Calculated properties

[HSE06] monoclinic HfO2 [P21/c], Ca on Hf's site next to a vacancy of O, on the O site with 3 Hf neighbours at a mean 2.08 Å, net spin 1 μB at charge +1 and 0 μB at charge 0 (remark: one charge is never the lowest (negative U)): mass-weighted displacement ΔQ between charge states +1 and 0 = 3.18 amu^½ Å, ΔR_max between charge states +1 and 0 = 0.25 Å